Computed values

Ir(111) under a methylated silica monolayer that faces it with 4 metal-bound oxygens per Si8O12 cell (a model of a low-k dielectric) was studied in r²SCAN+rVV10 (remark: not checked against measurements; an idealized interface), where its energy gained as the hydroxylated monolayer bonds to the metal and releases H2 (positive if favorable) equals -0.116 J/m².